Simulation summary

| Formula | System | Theory | Remark | Zn 1s XPS binding energy shift (initial-state approximation) referenced to the mean of all Zn sites in the defect-free film [eV] | ΔEB(Zn 1s, initial state) with respect to the same site in the defect-free cell [eV] |
|---|---|---|---|---|---|
| low-density amorphous InGaZnO4 (5.53 g/cm³) | Zn atom (bonded to 5 O; to 4 O without the defect; 2.90 Å from the defect) at interstitial H (charge +1; as a hydroxyl; nearest metals Zn at 2.3 Å, Ga at 2.4 Å, Zn at 2.8 Å, Zn at 2.9 Å and Zn at 3.1 Å) | DFT-r2SCAN | not checked against measurements; a learned potential made the glass; without the cell's charged background, about 0.2 eV higher per unit of positive charge; with the core hole its sign may differ | 0.04 | 0.19 |